Relaxed structures from a DFT study of Au on Al's site in YAl3N4 (Cm)

They can include metastable forms and reference structures, such as a clean host or a free molecule. Learned potentials proposed many of the starting structures, and made any amorphous part.

A periodic cell (Al26AuN36Y9), relaxed in r2SCAN with forces of up to 0.22 eV/Å left:
72
Lattice="0 -9.8123 0 9.1326 0 5.0285 -8.6343 -4.9061 5.0669" pbc="T T T"
Y 0.002 -9.813 0.015
N 0.167 -8.117 1.282
N 0.136 -4.908 1.329
N 0.17 -1.698 1.281
Al 1.861 -8.124 2.035
Al 1.862 -1.688 2.035
Al 1.843 -4.905 2.071
Al -1.332 -8.089 2.352
Al -1.357 -4.908 2.429
Al -1.33 -1.725 2.351
N -1.223 -9.814 3.123
N 4.68 -8.166 3.432
N -1.254 -6.528 3.435
N 4.707 -4.905 3.433
N -1.252 -3.287 3.434
N 4.684 -1.641 3.431
N 1.333 -7.905 3.863
N 1.269 -4.905 3.94
N 1.331 -1.9 3.864
N -4.54 -9.813 3.995
N 7.193 -9.81 3.969
N 7.174 -6.555 3.968
N -4.618 -6.527 3.973
N -4.618 -3.286 3.972
N 7.177 -3.255 3.971
Al -5.466 -11.447 4.5
Au 0.384 -9.812 4.53
Al -5.466 -8.179 4.502
Al 6.294 -8.179 4.465
Al 0.359 -6.469 4.474
Al -5.519 -4.907 4.488
Al 6.304 -4.906 4.469
Al 0.361 -3.342 4.472
Al 6.296 -1.631 4.464
Y 3.173 -11.446 5.049
Y -2.56 -9.807 4.982
Y 3.191 -4.913 5.021
Y -2.714 -13.082 5.074
Y 3.168 -8.186 5.051
Y -2.716 -6.542 5.075
N -2.547 -11.406 6.385
N 3.388 -9.817 6.417
N -2.548 -8.214 6.389
N 3.362 -6.542 6.375
N -2.571 -4.904 6.423
N 3.361 -3.281 6.375
N -5.783 -11.425 6.506
N -5.782 -8.199 6.507
N 6.017 -8.164 6.49
N 0.096 -6.534 6.538
N -5.834 -4.906 6.531
N 6.017 -4.908 6.49
N 0.097 -3.275 6.537
N 6.024 -1.653 6.49
N 0.148 -9.809 6.853
Al 5.088 -9.813 7.123
Al 5.058 -6.534 7.128
Al 5.058 -3.283 7.127
Al -0.865 -11.459 7.187
Al -0.864 -8.162 7.187
Al -0.869 -4.904 7.175
Al -4.037 -11.427 7.503
Al -4.037 -8.195 7.505
Al 1.901 -6.54 7.507
Al -4.067 -4.903 7.52
Al 1.899 -3.276 7.508
Al 1.951 -9.815 7.574
N 2.08 -11.468 8.504
N 2.081 -8.163 8.505
N 2.001 -4.908 8.493
Y 0.515 -11.419 10.029
Y 0.517 -8.21 10.029

A periodic cell (Al26AuN36Y9, atomic moments summing to 1.5 μB), relaxed in r2SCAN with forces of up to 0.31 eV/Å left:
72
Lattice="0 -9.8123 0 9.1326 0 5.0285 -8.6343 -4.9061 5.0669" pbc="T T T"
N 0.17 -8.139 1.291
N 0.145 -4.907 1.325
N 0.166 -1.665 1.298
Al 1.89 -8.14 1.998
Al 1.884 -1.667 2
Al 1.857 -4.908 2.055
Al -1.337 -8.117 2.365
Al -1.347 -4.903 2.427
Al -1.343 -1.684 2.366
N -1.325 -9.804 3.191
N 4.681 -8.182 3.433
N -1.235 -6.532 3.424
N 4.708 -4.909 3.43
N -1.234 -3.27 3.422
N 4.683 -1.639 3.43
N 1.383 -7.945 3.812
N 1.386 -1.867 3.823
N 1.281 -4.903 3.927
N -4.563 -9.812 3.988
N 7.163 -6.568 3.986
N -4.613 -6.533 3.959
N -4.614 -3.28 3.96
N 7.172 -3.251 3.989
Al 0.373 -6.488 4.443
Al -5.47 -11.447 4.492
Al -5.471 -8.179 4.489
Al 6.29 -8.188 4.473
Al -5.508 -4.909 4.466
Al 6.304 -4.908 4.476
Al 0.37 -3.319 4.451
Al 6.293 -1.627 4.467
Au 0.37 -9.782 4.712
Y -2.611 -9.822 5.03
Y 3.202 -4.905 5.021
Y 3.191 -11.416 5.06
Y 3.184 -8.201 5.057
Y -2.705 -6.549 5.061
Y -2.706 -3.277 5.059
N -2.557 -11.445 6.402
N 3.386 -9.81 6.431
N -2.555 -8.198 6.402
N 3.361 -6.541 6.365
N -2.563 -4.913 6.406
N 3.357 -3.269 6.367
N -5.778 -11.431 6.493
N -5.783 -8.196 6.494
N 6.018 -8.162 6.484
N 0.105 -6.551 6.521
N -5.809 -4.904 6.494
N 6.018 -4.904 6.495
N 0.101 -3.27 6.524
N 6.01 -1.645 6.481
N 0.103 -9.824 6.926
Al 5.102 -9.806 7.134
Al 5.062 -6.537 7.118
Al 5.057 -3.275 7.118
Al -0.888 -11.473 7.209
Al -0.884 -8.163 7.211
Al -0.862 -4.911 7.155
Al -4.042 -11.443 7.509
Al -4.043 -8.189 7.508
Al 1.899 -6.542 7.497
Al -4.054 -4.909 7.509
Al 1.896 -3.273 7.499
Al 1.935 -9.817 7.587
N 2.068 -11.472 8.507
N 2.065 -8.159 8.503
N 2.006 -4.909 8.476
N -1.439 -4.907 9.019
Y 0.505 -11.426 10.041
Y 0.513 -8.193 10.048
Y 0.502 -4.905 10.089

A periodic cell (Al26AuN36Y9, charge +2), relaxed in r2SCAN with forces of up to 0.61 eV/Å left:
72
Lattice="0 -9.8123 0 9.1326 0 5.0285 -8.6343 -4.9061 5.0669" pbc="T T T"
Y -0.055 -0.05 0.057
N 0.173 -8.138 1.236
N 0.138 -4.87 1.265
N 0.359 -1.681 1.519
Al 2.158 -1.627 1.645
Al 1.907 -8.119 1.938
Al 1.853 -4.901 2.006
Al -1.354 -8.092 2.305
Al -1.354 -4.918 2.37
Al -1.28 -1.722 2.433
N -1.474 -9.798 3.129
N 4.674 -8.183 3.417
N -1.185 -6.527 3.38
N 4.714 -4.937 3.385
N -1.193 -3.311 3.489
N 4.497 -1.657 3.467
N 1.492 -7.927 3.755
N -4.666 -3.29 3.848
N -4.653 -9.825 3.867
N -4.589 -6.528 3.93
N 1.317 -4.901 3.911
N 7.144 -3.247 3.96
N 7.147 -0.05 3.964
Au 0.264 -9.585 4.335
Al -5.435 -8.164 4.443
Al 6.282 -8.19 4.448
Al 0.418 -6.551 4.402
Al -5.516 -4.909 4.361
Al 6.307 -4.927 4.431
Al -5.481 -11.489 4.472
Al 6.196 -1.663 4.496
Al 0.166 -3.699 4.654
Y 2.796 -11.39 5.042
Y -2.708 -9.845 5.017
Y -2.666 -6.567 5.021
Y 3.255 -4.947 5.006
Y -2.826 -3.354 5.012
Y 3.219 -8.266 5.083
N 1.095 -9.887 6.223
N -2.647 -11.524 6.324
N 3.733 -9.996 6.266
N 3.318 -3.227 6.27
N -5.794 -11.413 6.441
N -5.725 -8.223 6.435
N -2.596 -8.199 6.376
N 6.053 -8.125 6.422
N 3.355 -6.573 6.372
N -2.559 -4.954 6.407
N -5.727 -4.849 6.39
N 0.091 -6.589 6.49
N 6.009 -4.908 6.454
N 0.089 -3.324 6.523
N 6.175 -1.746 6.472
N -0.172 -9.897 6.761
Al 5.047 -3.249 7.023
Al 5.362 -9.867 7.071
Al 5.072 -6.547 7.079
Al -1.013 -11.599 7.151
Al -0.959 -8.126 7.205
Al -0.895 -4.992 7.195
Al -4.084 -11.472 7.486
Al -4.047 -8.202 7.52
Al 1.873 -6.581 7.465
Al -4.036 -4.914 7.529
Al 1.924 -3.296 7.505
Al 2.503 -9.829 7.641
N 2.092 -11.475 8.454
N 2.083 -8.192 8.496
N 1.94 -4.941 8.478
N -1.464 -11.489 8.986
Y 0.521 -11.414 9.963
Y 0.502 -8.125 10.047

A periodic cell (Al26AuN36Y9, charge +2, atomic moments summing to 1.3 μB), relaxed in r2SCAN with forces of up to 0.59 eV/Å left:
72
Lattice="0 -9.8123 0 9.1326 0 5.0285 -8.6343 -4.9061 5.0669" pbc="T T T"
Y -0.048 -9.846 0.053
N 0.184 -8.119 1.236
N 0.134 -4.866 1.265
N 0.324 -1.702 1.448
Al 2.112 -1.62 1.657
Al 1.898 -8.098 1.974
Al 1.841 -4.885 2.015
Al -1.335 -8.093 2.313
Al -1.362 -4.912 2.368
Al -1.295 -1.732 2.402
N -1.434 -9.811 3.084
N 4.682 -8.179 3.405
N -1.197 -6.518 3.377
N 4.707 -4.925 3.388
N -1.228 -3.31 3.467
N 4.519 -1.664 3.468
N 1.467 -7.879 3.777
N -4.663 -9.844 3.86
N 7.153 -6.59 3.949
N -4.602 -6.529 3.926
N 1.286 -4.841 3.916
N -4.642 -3.305 3.865
N 7.148 -3.249 3.943
N 7.15 -0.051 3.967
Au 0.391 -9.818 4.249
Al 0.407 -6.52 4.397
Al -5.518 -4.909 4.376
Al 6.296 -4.922 4.438
Al -5.465 -11.521 4.514
Al -5.427 -8.161 4.453
Al 6.275 -8.199 4.462
Al 6.202 -1.666 4.49
Al 0.178 -3.568 4.625
Y 2.85 -11.403 5.014
Y -2.659 -9.835 4.961
Y 3.204 -8.249 5.043
Y -2.677 -6.548 5.005
Y 3.224 -4.929 4.997
Y -2.798 -3.336 5.032
N -2.628 -11.478 6.325
N 0.988 -10.008 6.291
N 3.709 -9.964 6.259
N -2.611 -8.199 6.345
N 3.315 -3.229 6.287
N -5.74 -8.203 6.436
N 6.06 -8.13 6.43
N 3.353 -6.568 6.361
N -2.561 -4.952 6.411
N -5.739 -4.856 6.41
N 6.002 -4.914 6.445
N -5.786 -11.406 6.452
N 0.089 -6.578 6.502
N 0.074 -3.308 6.545
N 6.148 -1.75 6.452
N -0.165 -9.868 6.862
Al 5.358 -9.867 7.044
Al 5.047 -3.263 7.027
Al 5.067 -6.551 7.074
Al -1.039 -11.623 7.207
Al -0.997 -8.066 7.193
Al -0.893 -4.979 7.196
Al -4.08 -11.453 7.485
Al -4.053 -8.2 7.506
Al 1.886 -6.585 7.472
Al -4.04 -4.919 7.529
Al 1.923 -3.309 7.514
Al 2.603 -9.881 7.71
N 2.12 -11.504 8.483
N 2.11 -8.227 8.462
N 1.947 -4.953 8.483
Y 0.523 -11.407 9.969
Y 0.518 -8.146 10.006

A periodic cell (Al26AuN36Y9, charge +4), relaxed in r2SCAN with forces of up to 0.20 eV/Å left:
72
Lattice="0 -9.8123 0 9.1326 0 5.0285 -8.6343 -4.9061 5.0669" pbc="T T T"
Y -0.04 -9.882 0.141
Y 0.072 -6.624 0.053
N 0.148 -4.898 1.282
N 0.342 -1.726 1.545
N 0.22 -8.257 1.56
Al 2.151 -1.632 1.656
Al 2.089 -8.082 2.011
Al 1.866 -4.869 2.021
Al -1.534 -8.081 2.314
Al -1.368 -4.901 2.386
Al -1.35 -1.768 2.42
N -1.634 -9.845 3.062
N 4.733 -8.18 3.376
N -1.2 -6.525 3.369
N 4.755 -4.929 3.398
N -1.24 -3.312 3.521
N 4.522 -1.669 3.491
Au 0.313 -9.276 3.733
N 1.678 -7.746 3.82
N -4.734 -9.844 3.851
N -4.591 -6.519 3.948
N 1.303 -4.821 3.914
N -4.655 -3.302 3.863
N 7.187 -0.064 4
Al 6.316 -8.204 4.43
Al 0.441 -6.485 4.4
Al -5.515 -4.907 4.384
Al -5.482 -11.549 4.511
Al -5.437 -8.124 4.471
Al 6.346 -4.932 4.451
Al 6.211 -1.687 4.487
Al 0.141 -3.66 4.68
Y 2.781 -11.425 4.974
Y -2.754 -9.842 4.991
Y -2.662 -6.517 5.021
Y 3.248 -4.926 4.993
Y 3.375 -8.204 5.122
Y -2.823 -3.323 5.079
N 0.42 -10.266 5.503
N 3.553 -10.01 6.287
N -2.585 -8.192 6.34
N 3.287 -3.206 6.279
N -2.524 -11.454 6.369
N -5.733 -11.4 6.429
N -5.711 -8.209 6.44
N 5.949 -8.125 6.383
N 3.346 -6.503 6.404
N -5.692 -4.861 6.43
N -2.512 -4.943 6.436
N 6.113 -1.77 6.434
N -0.145 -9.917 6.527
N 0.112 -6.575 6.484
N 6.016 -4.898 6.456
N 0.11 -3.342 6.563
Al 5.296 -9.912 7.034
Al 5.021 -3.265 7.022
Al 5.045 -6.484 7.1
Al -0.975 -8.035 7.171
Al -0.855 -4.989 7.23
Al -0.951 -11.683 7.259
Al -4.004 -11.439 7.504
Al -4.014 -8.199 7.524
Al 1.874 -6.56 7.487
Al -3.993 -4.94 7.545
Al 1.918 -3.317 7.533
Al 2.673 -9.874 7.865
N 2.043 -11.497 8.523
N 2.086 -8.208 8.469
N 1.923 -4.94 8.547
N -1.439 -8.173 8.986
N -1.374 -11.504 9.062
Y 0.527 -8.175 10.037

A periodic cell (Al26AuN36Y9, charge -2), relaxed in r2SCAN with forces of up to 0.25 eV/Å left:
72
Lattice="0 -9.8123 0 9.1326 0 5.0285 -8.6343 -4.9061 5.0669" pbc="T T T"
Y -0.029 -9.822 0.101
N 0.144 -8.105 1.346
N 0.107 -4.915 1.311
N 0.144 -1.721 1.348
Al 1.873 -8.097 2.071
Al 1.813 -4.916 2.061
Al 1.872 -1.727 2.069
Al -1.445 -8.111 2.32
Al -1.446 -1.718 2.319
Al -1.362 -4.917 2.449
N -1.765 -9.821 2.895
N 4.675 -8.183 3.4
N -1.277 -6.559 3.442
N -1.277 -3.271 3.438
N 4.675 -1.645 3.392
N 4.688 -4.915 3.454
N 1.47 -7.803 3.886
N 1.18 -4.912 3.921
N 1.473 -2.024 3.885
N 7.184 -9.824 3.988
N 7.142 -6.57 3.995
N -4.629 -6.529 3.971
N -4.631 -3.303 3.974
N 7.146 -3.259 3.993
N -4.492 -9.816 4.098
Au 0.943 -9.82 4.188
Al -5.445 -11.428 4.511
Al -5.452 -8.211 4.513
Al 6.269 -8.176 4.455
Al 0.35 -6.501 4.474
Al -5.543 -4.918 4.499
Al 6.285 -4.913 4.497
Al 0.348 -3.323 4.473
Al 6.266 -1.657 4.45
Y -2.384 -9.825 4.986
Y 3.097 -4.913 4.986
Y -2.729 -13.085 5.082
Y 3.274 -11.423 5.133
Y 3.268 -8.217 5.134
Y -2.732 -6.558 5.084
N -2.551 -11.429 6.4
N -2.55 -8.218 6.4
N 5.926 -8.062 6.388
N 3.311 -6.488 6.395
N -2.574 -4.915 6.423
N 3.309 -3.341 6.396
N 5.923 -1.766 6.386
N -5.79 -11.419 6.498
N 3.479 -9.82 6.545
N -5.793 -8.222 6.501
N -5.837 -4.912 6.496
N 6.008 -4.912 6.516
N 0.076 -6.552 6.565
N 0.075 -3.283 6.564
N 0.088 -9.826 7.03
Al 5.016 -6.506 7.115
Al 5.013 -3.321 7.117
Al -0.878 -11.436 7.232
Al 5.292 -9.818 7.242
Al -0.877 -8.213 7.229
Al -0.88 -4.917 7.191
Al -4.049 -11.43 7.496
Al -4.051 -8.213 7.495
Al 1.87 -6.538 7.533
Al -4.093 -4.912 7.502
Al 1.869 -3.29 7.533
Al 1.923 -9.823 7.575
N 2.092 -11.487 8.532
N 2.087 -8.157 8.529
N 1.948 -4.914 8.545
Y 0.496 -11.436 10.021
Y 0.5 -8.202 10.024

A periodic cell (Al26AuN36Y9, charge -4), relaxed in r2SCAN with forces of up to 0.12 eV/Å left:
72
Lattice="0 -9.8123 0 9.1326 0 5.0285 -8.6343 -4.9061 5.0669" pbc="T T T"
N 0.151 -4.905 1.083
N 0.174 -8.157 1.169
N 0.169 -1.649 1.158
Al 1.948 -4.902 1.745
Al 1.886 -8.11 1.933
Al 1.88 -1.69 1.927
Al -1.462 -4.901 2.105
Al -1.432 -8.167 2.165
Al -1.432 -1.637 2.161
N -1.527 -9.808 2.977
N -1.336 -6.518 3.065
N -1.337 -3.283 3.063
N 4.576 -8.159 3.447
N 4.605 -4.908 3.412
N 4.574 -1.659 3.449
N 1.409 -4.89 3.492
N 1.362 -7.768 3.747
N 1.344 -2.003 3.739
Al 0.316 -6.292 3.89
Al 0.314 -3.491 3.898
Au 0.796 -9.791 4.014
N -4.411 -6.519 4.017
N -4.416 -3.295 4.014
N -4.374 -9.813 4.06
N 6.951 -9.817 4.144
N 6.95 -6.537 4.135
N 6.952 -3.281 4.133
Al -5.275 -11.451 4.527
Al -5.275 -8.175 4.526
Al 6.138 -8.175 4.545
Al 6.138 -4.909 4.536
Al 6.137 -1.644 4.546
Al -5.327 -4.908 4.583
Y -2.324 -9.821 4.997
Y 3.034 -4.915 4.984
Y 3.069 -11.441 5.085
Y 3.081 -8.189 5.09
Y -2.423 -6.499 5.056
Y -2.428 -3.33 5.051
N -5.697 -11.451 6.412
N -2.495 -11.47 6.4
N -5.699 -8.168 6.412
N -2.497 -8.175 6.402
N 3.286 -6.505 6.403
N 3.281 -3.317 6.395
N 3.379 -9.819 6.462
N 5.863 -8.134 6.458
N -5.771 -4.905 6.519
N -2.599 -4.914 6.493
N 5.862 -4.906 6.457
N 5.863 -1.68 6.459
Al 5.015 -6.525 7.136
Al 5.011 -3.287 7.133
Al 5.132 -9.813 7.181
Al -0.951 -11.456 7.444
N 0.087 -9.822 7.407
Al -0.949 -8.186 7.441
Al -0.933 -4.911 7.391
N 0.088 -13.068 7.52
Al -4.038 -11.451 7.492
Al -4.041 -8.179 7.492
N 0.086 -6.57 7.493
Al -4.1 -4.91 7.559
Al 1.977 -13.1 7.709
Al 1.998 -9.817 7.687
Al 1.974 -6.534 7.708
N 2.297 -11.453 8.594
N 2.295 -8.181 8.594
N 2.26 -4.912 8.637
Y 0.484 -11.471 9.828
Y 0.481 -8.148 9.829
Y 0.456 -4.899 9.891

A periodic cell (Al26AuN36Y9, charge -3, atomic moments summing to 0.6 μB), relaxed in r2SCAN with forces of up to 0.16 eV/Å left:
72
Lattice="0 -9.8123 0 9.1326 0 5.0285 -8.6343 -4.9061 5.0669" pbc="T T T"
Y -0.018 -9.812 0.099
N 0.151 -8.09 1.331
N 0.124 -4.906 1.276
N 0.148 -1.723 1.327
Al 1.822 -4.904 2.045
Al 1.882 -8.094 2.065
Al 1.876 -1.711 2.066
Al -1.443 -8.107 2.299
Al -1.448 -1.705 2.294
Al -1.332 -4.904 2.434
N -1.873 -9.812 2.803
N 4.684 -8.188 3.391
N -1.255 -6.551 3.41
N -1.257 -3.255 3.41
N 4.682 -1.627 3.388
N 4.681 -4.908 3.46
N 1.556 -7.814 3.857
N 1.161 -4.897 3.903
N 1.532 -1.961 3.862
N 7.192 -9.815 3.988
N 7.118 -6.574 4.004
N -4.581 -6.511 3.983
N -4.583 -3.302 3.98
N 7.119 -3.241 4
N -4.507 -9.81 4.076
Al 0.383 -6.55 4.429
Al 0.382 -3.252 4.429
Al -5.414 -11.431 4.529
Au 0.529 -9.788 4.532
Al -5.414 -8.193 4.531
Al 6.263 -8.172 4.456
Al -5.51 -4.907 4.507
Al 6.278 -4.907 4.499
Al 6.261 -1.645 4.453
Y -2.381 -9.816 4.962
Y 3.076 -4.916 4.967
Y -2.676 -13.067 5.082
Y 3.268 -11.422 5.128
Y 3.272 -8.211 5.132
Y -2.671 -6.566 5.084
N -2.546 -11.405 6.407
N -2.548 -8.228 6.409
N 5.909 -8.034 6.369
N 3.321 -6.476 6.394
N -2.56 -4.91 6.414
N 3.315 -3.348 6.388
N 5.907 -1.783 6.366
N -5.771 -11.411 6.496
N 3.475 -9.82 6.539
N -5.774 -8.21 6.5
N -5.84 -4.905 6.501
N 6.026 -4.906 6.517
N 0.093 -6.543 6.581
N 0.09 -3.269 6.58
Al 5.028 -6.489 7.11
Al 5.023 -3.326 7.107
Al -0.87 -11.416 7.241
Al 5.299 -9.813 7.221
Al -0.868 -8.217 7.235
Al -0.865 -4.908 7.193
N 0.13 -9.819 7.339
Al -4.044 -11.426 7.501
Al -4.045 -8.203 7.501
Al 1.892 -6.53 7.54
Al -4.085 -4.907 7.492
Al 1.89 -3.288 7.539
Al 1.987 -9.817 7.647
N 2.144 -11.512 8.552
N 2.144 -8.121 8.552
N 1.981 -4.909 8.553
Y 0.496 -11.419 9.975
Y 0.497 -8.206 9.973

A periodic cell (Al26AuN36Y9, charge -1, atomic moments summing to 0.8 μB), relaxed in r2SCAN with forces of up to 0.18 eV/Å left:
72
Lattice="0 -9.8123 0 9.1326 0 5.0285 -8.6343 -4.9061 5.0669" pbc="T T T"
Y 0.003 -9.812 0.014
N 0.164 -8.116 1.281
N 0.137 -4.908 1.308
N 0.164 -1.695 1.28
Al 1.87 -8.116 2.03
Al 1.869 -1.693 2.028
Al 1.843 -4.906 2.055
Al -1.35 -8.111 2.343
Al -1.35 -1.699 2.343
Al -1.346 -4.906 2.422
N -1.345 -9.811 3.112
N 4.686 -8.177 3.414
N -1.249 -6.535 3.414
N 4.697 -4.905 3.43
N -1.249 -3.275 3.414
N 4.685 -1.632 3.413
N 1.406 -7.874 3.83
N 1.399 -1.925 3.832
N 1.243 -4.902 3.919
N -4.525 -9.812 3.994
N 7.155 -6.561 3.979
N -4.612 -6.527 3.958
N -4.612 -3.286 3.959
N 7.157 -3.25 3.98
Al 0.375 -6.493 4.441
Al 0.375 -3.316 4.44
Al -5.456 -11.439 4.488
Au 0.459 -9.809 4.511
Al -5.458 -8.186 4.49
Al 6.288 -8.182 4.459
Al -5.515 -4.908 4.477
Al 6.293 -4.906 4.473
Al 6.288 -1.629 4.457
Y 3.183 -11.436 5.046
Y -2.526 -9.813 5.006
Y 3.181 -8.195 5.046
Y 3.157 -4.911 4.999
Y -2.704 -6.54 5.06
Y -2.704 -3.272 5.058
N -2.556 -11.43 6.392
N 3.381 -9.817 6.431
N -2.556 -8.195 6.394
N 3.353 -6.531 6.365
N -2.567 -4.905 6.405
N 3.351 -3.291 6.365
N -5.779 -11.42 6.48
N -5.779 -8.203 6.482
N 5.995 -8.152 6.462
N 0.097 -6.541 6.533
N -5.829 -4.906 6.501
N 6.018 -4.905 6.492
N 0.096 -3.27 6.533
N 5.998 -1.661 6.459
N 0.093 -9.811 6.939
Al 5.096 -9.812 7.13
Al 5.05 -6.529 7.109
Al 5.05 -3.283 7.11
Al -0.877 -11.449 7.197
Al -0.877 -8.174 7.197
Al -0.864 -4.905 7.158
Al -4.046 -11.433 7.495
Al -4.046 -8.19 7.496
Al 1.897 -6.542 7.5
Al -4.069 -4.904 7.498
Al 1.895 -3.274 7.501
Al 1.917 -9.814 7.557
N 2.085 -11.47 8.5
N 2.084 -8.159 8.501
N 2 -4.908 8.488
N -1.438 -4.905 9.023
Y 0.507 -11.421 10.013
Y 0.508 -8.204 10.016

A periodic cell (Al26AuN36Y9, charge +1, atomic moments summing to 0.7 μB), relaxed in r2SCAN with forces of up to 0.22 eV/Å left:
72
Lattice="0 -9.8123 0 9.1326 0 5.0285 -8.6343 -4.9061 5.0669" pbc="T T T"
Y -0.003 -9.809 0.011
N 0.177 -8.134 1.324
N 0.138 -4.907 1.329
N 0.172 -1.669 1.313
Al 1.913 -8.136 1.991
Al 1.894 -1.672 2.009
Al 1.851 -4.906 2.062
Al -1.351 -8.089 2.369
Al -1.362 -4.901 2.425
Al -1.345 -1.715 2.365
N -1.242 -9.805 3.172
N 4.662 -8.179 3.447
N -1.249 -6.524 3.438
N 4.715 -4.909 3.423
N -1.24 -3.279 3.435
N 4.682 -1.647 3.436
N 1.334 -7.938 3.811
N 1.362 -1.872 3.842
N 1.275 -4.904 3.936
N -4.547 -9.811 3.985
N 7.191 -9.81 3.96
N 7.174 -6.564 3.969
N -4.621 -6.529 3.955
N -4.616 -3.283 3.96
N 7.186 -3.254 3.97
Al -5.461 -11.448 4.49
Al -5.465 -8.177 4.488
Al 6.287 -8.181 4.469
Al 0.351 -6.462 4.465
Al -5.514 -4.906 4.464
Al 6.309 -4.907 4.469
Al 0.363 -3.332 4.471
Al 6.298 -1.631 4.46
Au 0.348 -9.786 4.639
Y -2.578 -9.822 5.005
Y 3.208 -4.901 5.019
Y 3.177 -11.428 5.058
Y 3.139 -8.201 5.057
Y -2.719 -6.547 5.073
Y -2.712 -3.278 5.07
N -2.556 -11.422 6.399
N 3.404 -9.807 6.434
N -2.556 -8.222 6.397
N 3.353 -6.547 6.365
N -2.571 -4.912 6.421
N 3.356 -3.267 6.372
N -5.78 -11.429 6.493
N -5.789 -8.195 6.493
N 6.026 -8.159 6.491
N 0.101 -6.544 6.518
N -5.816 -4.905 6.505
N 6.014 -4.903 6.488
N 0.099 -3.275 6.525
N 6.029 -1.649 6.487
N 0.137 -9.826 6.859
Al 5.12 -9.809 7.13
Al 5.057 -6.533 7.117
Al 5.057 -3.277 7.12
Al -0.875 -11.477 7.193
Al -0.872 -8.159 7.19
Al -0.866 -4.907 7.164
Al -4.044 -11.44 7.512
Al -4.047 -8.194 7.51
Al 1.893 -6.539 7.504
Al -4.061 -4.912 7.521
Al 1.893 -3.277 7.503
Al 1.944 -9.821 7.588
N 2.076 -11.468 8.507
N 2.073 -8.166 8.496
N 1.995 -4.91 8.487
Y 0.512 -11.432 10.045
Y 0.522 -8.191 10.045

A periodic cell (Al26AuN36Y9, charge +1, atomic moments summing to 2.4 μB), relaxed in r2SCAN with forces of up to 0.27 eV/Å left:
72
Lattice="0 -9.8123 0 9.1326 0 5.0285 -8.6343 -4.9061 5.0669" pbc="T T T"
N 0.163 -8.153 1.325
N 0.14 -4.914 1.328
N 0.163 -1.67 1.316
Al 1.905 -8.148 1.994
Al 1.897 -1.671 2.002
Al 1.855 -4.91 2.06
Al -1.357 -8.095 2.37
Al -1.354 -4.908 2.426
Al -1.353 -1.722 2.367
N -1.257 -9.818 3.187
N 4.682 -8.175 3.431
N -1.233 -6.535 3.433
N 4.716 -4.906 3.423
N -1.233 -3.283 3.431
N 4.688 -1.639 3.425
N 1.363 -7.964 3.821
N 1.37 -1.851 3.83
N 1.291 -4.906 3.934
N -4.554 -9.811 3.981
N 7.182 -6.561 3.982
N -4.616 -6.53 3.959
N -4.615 -3.28 3.959
N 7.186 -3.252 3.985
Al -5.467 -11.446 4.485
Al -5.467 -8.178 4.486
Al 6.298 -8.185 4.465
Al 0.368 -6.477 4.468
Al -5.513 -4.906 4.461
Al 6.312 -4.907 4.475
Al 0.369 -3.333 4.465
Al 6.3 -1.628 4.462
Au 0.344 -9.794 4.668
Y -2.598 -9.807 5.026
Y 3.217 -4.912 5.028
Y -2.711 -13.079 5.064
Y 3.198 -11.428 5.054
Y 3.187 -8.19 5.056
Y -2.711 -6.544 5.069
N -2.56 -11.42 6.399
N 3.375 -9.811 6.417
N -2.561 -8.202 6.403
N 3.353 -6.545 6.371
N -2.564 -4.903 6.408
N 3.353 -3.268 6.368
N -5.786 -11.431 6.493
N -5.791 -8.197 6.492
N 6.013 -8.168 6.486
N 0.099 -6.545 6.516
N -5.814 -4.909 6.496
N 6.016 -4.904 6.497
N 0.103 -3.264 6.52
N 6.017 -1.646 6.483
N 0.102 -9.81 6.872
Al 5.096 -9.815 7.13
Al 5.054 -6.534 7.12
Al 5.054 -3.274 7.12
Al -0.883 -11.477 7.206
Al -0.882 -8.149 7.206
Al -0.86 -4.902 7.155
Al -4.046 -11.437 7.507
Al -4.05 -8.188 7.505
Al 1.889 -6.54 7.5
Al -4.052 -4.906 7.509
Al 1.893 -3.27 7.501
Al 1.932 -9.812 7.584
N 2.06 -11.461 8.506
N 2.063 -8.161 8.501
N 1.996 -4.906 8.479
N -1.435 -4.905 9.019
Y 0.516 -11.445 10.056
Y 0.522 -8.194 10.054
Y 0.499 -4.909 10.092

A periodic cell (Al26AuN36Y9, charge +3, atomic moments summing to 0.7 μB), relaxed in r2SCAN with forces of up to 0.24 eV/Å left:
72
Lattice="0 -9.8123 0 9.1326 0 5.0285 -8.6343 -4.9061 5.0669" pbc="T T T"
Y -0.038 -9.858 0.081
N 0.178 -8.139 1.284
N 0.141 -4.864 1.264
N 0.343 -1.686 1.533
Al 2.141 -1.617 1.679
Al 1.935 -8.103 1.968
Al 1.85 -4.89 2.012
Al -1.41 -8.081 2.277
Al -1.358 -4.919 2.367
Al -1.322 -1.765 2.413
N -1.628 -9.839 3.047
N 4.71 -8.184 3.394
N -1.18 -6.535 3.366
N 4.724 -4.932 3.386
N -1.217 -3.328 3.495
N 4.49 -1.658 3.487
N 1.575 -7.886 3.796
N -4.712 -9.833 3.878
N -4.576 -6.523 3.942
N 1.3 -4.883 3.911
N -4.656 -3.307 3.851
Au 0.25 -9.499 3.971
N 7.165 -3.252 3.952
N 7.165 -0.061 3.978
Al 6.299 -8.198 4.439
Al 0.436 -6.553 4.389
Al -5.514 -4.914 4.376
Al 6.313 -4.926 4.439
Al -5.476 -11.549 4.526
Al -5.431 -8.121 4.488
Al 6.191 -1.674 4.491
Al 0.156 -3.688 4.655
Y 2.782 -11.38 5.033
Y -2.734 -9.832 4.991
Y -2.644 -6.544 5.014
Y 3.239 -4.937 4.992
Y -2.816 -3.351 5.032
Y 3.308 -8.228 5.097
N 0.822 -10.012 6.036
N -2.617 -11.486 6.319
N 3.69 -9.995 6.294
N 3.301 -3.212 6.262
N -5.777 -11.414 6.449
N -5.727 -8.201 6.449
N -2.593 -8.197 6.366
N 6.013 -8.116 6.392
N 3.354 -6.537 6.385
N -2.54 -4.955 6.422
N -5.724 -4.853 6.403
N 6.011 -4.909 6.448
N 6.144 -1.782 6.434
N 0.099 -6.586 6.499
N 0.09 -3.316 6.532
N -0.15 -9.891 6.782
Al 5.031 -3.264 7.012
Al 5.401 -9.889 7.058
Al 5.063 -6.521 7.084
Al -1.039 -11.661 7.201
Al -0.987 -8.047 7.213
Al -0.878 -4.993 7.212
Al -4.063 -11.46 7.493
Al -4.043 -8.195 7.526
Al 1.881 -6.58 7.477
Al -4.028 -4.924 7.533
Al 1.934 -3.312 7.518
Al 2.736 -9.862 7.834
N 2.107 -11.492 8.472
N 2.106 -8.215 8.483
N 1.942 -4.948 8.499
N -1.446 -11.494 9.007
Y 0.537 -11.416 9.989
Y 0.525 -8.131 10.04
